Calculated properties

Compound, Space group, Case, Theory, Remark, Result, experimental value
ordered WS0.5Se1.5, C2/m, "two-dimensional (2D) nanosheet, 1 layer thick", HSE06@PBE, doubtful, ionization potential 5.22 eV, -
RuCoSi2, P21, -, DFT (PBEsol), -, lattice constant a 4.561 Å; lattice constant b 4.560 Å; lattice constant c 4.567 Å; density 7.559 g/cm³; mean distance to the nearest neighbour 2.324 Å; β of the conventional cell 90.20 °, -
Ga13C2, R-3m, -, DFT (PBEsol), -, energy of formation 0.25 eV per atom, -
alpha-cobalt, P63/mmc, "(0001) surface, 5.9 Å thick film", DFT (PBEsol), -, density of states within about 0.2 eV of the Fermi level 1.172 states/eV per atom; spin polarisation near the Fermi level -74.34 %; largest spin moment on one atom 1.737 μB, -
selenium disulfide, C2, -, PET-OMAD-S (machine-learned potential), doubtful: it includes the strain energy of another functional's geometry, energy of mixing from Se and S in the P3121 structure 24.75 meV/atom, -
FeNi4, C2/m, "Pt substituting for Ni, 1 in 24", DFT (r2SCAN), doubtful: it includes the strain energy of another functional's geometry, substitution energy -0.31 eV, -
AlBN2, P3m1, "neutral B_{Al} defect, 36 atoms/cell", DFT (PBEsol), -, mean outward shift of the defect site's first shell of neighbours -0.194 Å; largest shift of a host atom 0.198 Å, -
Ge2Sb2Te5, Cm, "(010) surface, 6.0 Å film", DFT (r2SCAN), -, calculated smallest direct gap 0.803 eV, "bulk Ge2Sb2Te5 (hexagonal, P-3m1): optical gap 0.5 eV"
GaAlO3, R3c, "(11-20) surface, 7.3 Å thick film", HSE06@PBE, -, electron affinity 4.42 eV, -
ordered Sn0.125Si0.375Ge0.5, R3m, "neutral V_{Ge} defect (site 2 of 4), 32-atom cell, chemical potentials of the pure elements", MACE-MPA-0 (machine-learned potential), -, defect formation energy 2.58 eV, -
TaTi3Si3Ge, Pmm2, "Zr_{Ti} defect (site 2 of 3), (001) biaxial strain ε∥ = -1.2% (ordered-cell indexing), 16.7% Zr", DFT (PBEsol), -, density of states within about 0.4 eV of the Fermi level 0.552 states/eV per atom, -
Pt2HgSe3, P-3m1, "Au substituting for Pt (6-fold site), 8.33% Au", DFT (r2SCAN), -, lattice constant a 7.474 Å; lattice constant c 5.364 Å; mean distance from the doped site to its 6 nearest neighbours 2.688 Å; change in volume per atom 0.475 %, -
ordered In0.5Al0.5Sb, R3m, "(11-20) surface, 4.5 Å thick film", revTPSS, -, electron affinity 3.75 eV, -
MnCoPd2, Pmmm, "(110) surface, 4.4 Å thick film", DFT (PBE), -, work function 4.75 eV, -
InAlPAs, R3m, "(11-20) surface, 8.1 Å film", HSE06@PBE, -, ionization potential 5.68 eV, -
iron(II) selenide, P4/nmm, "two-dimensional (2D) nanosheet, 1 layer thick", DFT-LDA, doubtful, density of states within about 0.2 eV of the Fermi level 0.702 states/eV per atom, -